First-principles data

[PBEsol ΔSCF on r2SCAN+rVV10 geometries] buckled-dimer Si0.5Ge0.5(100)p(2×2) surface without adsorbates, Cl atom (in Cl5Si2; bonded to Si; Cl-Si 2.10 Å) of reacted Si2Cl6 (split into Cl5Si2 (on Ge) and Cl (on Si)), coverage 0.82 per nm² (remark: not checked against measurements; one random arrangement of the alloy; other products may be lower): chemical shift ΔEb of the chlorine 2p3/2 binding energy relative to chlorine bonded to silicon in Si2Cl6 vapour = -1.35 eV
[r2SCAN+rVV10//rev-vdW-DF2] reaction AlClI3* → AlClI2* + I* on Al-terminated D023-ZrAl3(110) (remark: the same calculation in rev-vdW-DF2 missed its lab check; an earlier saddle may be higher): Ea from the adsorbed reactant = 0.15 eV
[RPBE//rev-vdW-DF2] elementary step Al(CH3)2Cl* → Al(CH3)Cl* + CH3* on Al3Sc(111) (Al/Sc termination) precovered with 3.0 Cp per nm², 2.03 nm² cell (remark: the surface itself rearranges; may include a further rebuilding of the surface; the reactant is unbound in this method, so this means little): Ea from the adsorbed reactant = 1.13 eV
[HSE06] unsaturated bond on a Si atom bonded to three other Si atoms, close to the interface of HfSiO4 on Si(001), 0.5 Å into the Si from interface 2, the lower (001) face of Si against HfSiO4, total charge +1, reaction: Si-H → bare Si + H in a nearby bond (remark: one path at one site in one model; this method missed its lab check): TS energy w.r.t. neutral passivated site + h⁺ at E_VBM(Si) = 2.26 eV, EFS relative to neutral passivated site + hole at Si VBM = 1.73 eV